Calculated properties

We ran a collision-limit estimate on r2SCAN-D4//PBE0-D3(BJ) on the gas-phase reaction MoEt5 → MoEt4 + Et (remark: not checked against measurements) and found that its upper bound on log10(k∞/s⁻¹) at 200 °C is 10.2 and its upper bound on log10(k∞/s⁻¹) at 300 °C is 12.1.
When the gas-phase reaction TiEtCl3 → TiCl3 + Et is calculated with a collision-limit estimate on r2SCAN-D4//PBE0-D3(BJ) (remark: not checked against measurements), the upper bound on log10(k∞/s⁻¹) at 200 °C is -4.2, the upper bound on log10(k∞/s⁻¹) at 300 °C is -0.1 and the upper bound on log10(k∞/s⁻¹) at 400 °C is 2.7.
We ran a collision-limit estimate on r2SCAN-D4//PBE0-D3(BJ) on the gas-phase reaction SnFCl3 → SnFCl2 + Cl (remark: not checked against measurements) and found that its upper bound on log10(k∞/s⁻¹) at 200 °C is -20.2, its upper bound on log10(k∞/s⁻¹) at 300 °C is -13.6 and its upper bound on log10(k∞/s⁻¹) at 400 °C is -9.0.
We ran a collision-limit estimate on CCSD(T)//PBE0-D3(BJ) on the gas-phase reaction [AlMe2I]2 → 2 AlMe2I (remark: not checked against measurements) and found that its upper bound on log10(k∞/s⁻¹) at 200 °C is 7.0, its upper bound on log10(k∞/s⁻¹) at 300 °C is 9.1 and its upper bound on log10(k∞/s⁻¹) at 400 °C is 10.6.
When the gas-phase reaction Si(NCO)(NMe2)3 → Si(NMe2)3 + NCO is calculated with a collision-limit estimate on ωB97M(2)//PBE0-D3(BJ) (remark: not checked against measurements), the upper bound on log10(k∞/s⁻¹) at 200 °C is -40.0, the upper bound on log10(k∞/s⁻¹) at 300 °C is -29.6 and the upper bound on log10(k∞/s⁻¹) at 400 °C is -22.4.
We ran a collision-limit estimate on CCSD(T)//PBE0-D3(BJ) on the gas-phase reaction GaCl2 → GaCl + Cl (remark: not checked against measurements) and found that its upper bound on log10(k∞/s⁻¹) at 200 °C is -4.7, its upper bound on log10(k∞/s⁻¹) at 300 °C is -1.2 and its upper bound on log10(k∞/s⁻¹) at 400 °C is 1.3.
When the gas-phase reaction [Ga(vinyl)3]2 → 2 Ga(vinyl)3 is calculated with a collision-limit estimate on ωB97M(2)//PBE0-D3(BJ) (remark: not checked against measurements; the dimer is a loose pair), the upper bound on log10(k∞/s⁻¹) at 200 °C is 12.1.
When the gas-phase reaction Zn(acac)2(NH2Me) → Zn(acac)2 + MeNH2 (acac: acetylacetonato) is calculated with a collision-limit estimate on ωB97M(2)//PBE0-D3(BJ) (remark: not checked against measurements), the upper bound on log10(k∞/s⁻¹) at 200 °C is 12.1 and the upper bound on log10(k∞/s⁻¹) at 300 °C is 13.0.
We ran a collision-limit estimate on ωB97M(2)//PBE0-D3(BJ) on the gas-phase reaction BCl3(NH3) → BCl3 + NH3 (remark: not checked against measurements) and found that its upper bound on log10(k∞/s⁻¹) at 200 °C is 6.8, its upper bound on log10(k∞/s⁻¹) at 300 °C is 8.6 and its upper bound on log10(k∞/s⁻¹) at 400 °C is 10.0.
When the gas-phase reaction GeEt4 → GeEt3 + Et is calculated with a collision-limit estimate on CCSD(T)//PBE0-D3(BJ) (remark: not checked against measurements), the upper bound on log10(k∞/s⁻¹) at 200 °C is -15.1, the upper bound on log10(k∞/s⁻¹) at 300 °C is -8.8 and the upper bound on log10(k∞/s⁻¹) at 400 °C is -4.4.
When the gas-phase reaction La(NCO)3 → La(NCO)2 + NCO is calculated with a collision-limit estimate on CCSD(T)//PBE0-D3(BJ) (remark: not checked against measurements), the upper bound on log10(k∞/s⁻¹) at 200 °C is -37.1, the upper bound on log10(k∞/s⁻¹) at 300 °C is -27.4 and the upper bound on log10(k∞/s⁻¹) at 400 °C is -20.6.
We ran a collision-limit estimate on ωB97M-V//PBE0-D3(BJ) on the gas-phase reaction NiCl2(CO) → NiCl2 + CO (remark: not checked against measurements; a ground state's spin is unsure) and found that its upper bound on log10(k∞/s⁻¹) at 200 °C is 11.0, its upper bound on log10(k∞/s⁻¹) at 300 °C is 11.8 and its upper bound on log10(k∞/s⁻¹) at 400 °C is 12.4.
When the gas-phase reaction IrCp(C2Me2)(CO) → IrCp(C2Me2) + CO (C2Me2: 2-butyne) is calculated with a collision-limit estimate on r2SCAN-D4//PBE0-D3(BJ) (remark: not checked against measurements), the upper bound on log10(k∞/s⁻¹) at 200 °C is 3.3, the upper bound on log10(k∞/s⁻¹) at 300 °C is 5.8 and the upper bound on log10(k∞/s⁻¹) at 400 °C is 7.6.
When the gas-phase reaction Pt(EtCp)Me3 → Pt(EtCp)Me2 + Me is calculated with a collision-limit estimate on ωB97M(2)//PBE0-D3(BJ) (remark: not checked against measurements), the upper bound on log10(k∞/s⁻¹) at 200 °C is -6.2, the upper bound on log10(k∞/s⁻¹) at 300 °C is -1.8 and the upper bound on log10(k∞/s⁻¹) at 400 °C is 1.3.
We ran a collision-limit estimate on r2SCAN-D4//PBE0-D3(BJ) on the gas-phase reaction TaF2Cl3 → TaF2Cl2 + Cl (remark: not checked against measurements) and found that its upper bound on log10(k∞/s⁻¹) at 200 °C is -26.5, its upper bound on log10(k∞/s⁻¹) at 300 °C is -18.8 and its upper bound on log10(k∞/s⁻¹) at 400 °C is -13.3.
We ran a collision-limit estimate on r2SCAN-D4//PBE0-D3(BJ) on the gas-phase reaction XeF2 → XeF + F (remark: not checked against measurements) and found that its upper bound on log10(k∞/s⁻¹) at 200 °C is -8.9, its upper bound on log10(k∞/s⁻¹) at 300 °C is -4.3 and its upper bound on log10(k∞/s⁻¹) at 400 °C is -1.0.